DFT results

formula  case  method  remark  isotropic hyperfine coupling constant of ¹⁷⁷Hf [MHz]  axial part (A∥ − A_iso)/2 of the ¹⁷⁷Hf hyperfine tensor [MHz]
baddeleyite-type HfO₂  complex of fluorine in an interstitial position and an aluminum dopant on a hafnium site, charge -1, spin 1/2, about C1 symmetry, nucleus: Hf with 8 O at 2.04 to 2.33 Å, 2.22 Å from the atom with the most spin  HSE06  this charge is never the stable one; the isotropic part lacks core polarization  -21.9  -0.56